Calculations on Mg2PdZn [P4/mmm] (-0.5% uniaxial strain along [001]) with revTPSS yield an atomic volume of 16.3 Å3/atom.